α-Ga4GeO8 (space group C2/m) by GGA-PBE -> E_f -1.77 eV per atom
CsGa7 (space group R-3m) by GGA-PBE -> E_f -0.12 eV per atom
Ba₂Fe₂O₅ (space group Cmcm, orthorhombic) by r²SCAN+U -> E_f -2.30 eV per atom
Ba₆Fe₃Ge₅Te₅ (space group R3̄m, rhombohedral) by r2SCAN meta-GGA -> E_f -1.20 eV per atom
CsTaSe₅ (space group Cmc2₁, orthorhombic) by r²SCAN+rVV10 -> E_f -0.66 eV per atom
Sr₃Mn₂Ni₄As₆ (space group I4/mmm, tetragonal) by r2SCAN meta-GGA -> E_f -0.79 eV per atom
Al₂MoO₆ (space group P4₂/mnm, tetragonal) by r2SCAN meta-GGA -> E_f -2.71 eV per atom
YNb₂Si₂ (space group I4/mmm, tetragonal) by r2SCAN meta-GGA -> E_f -0.74 eV per atom
Lu₂ScIr₂Ga₃ (space group P6̄m2, hexagonal) by GGA-PBE -> E_f -0.74 eV per atom
Sc12Co4Ru3 (space group Immm) by r2SCAN meta-GGA -> E_f -0.20 eV per atom
Mg3WN4 (space group I-42m) by r2SCAN meta-GGA -> E_f -1.04 eV per atom
VBeGe (space group P6₃/mmc, hexagonal) by r2SCAN meta-GGA -> E_f -0.18 eV per atom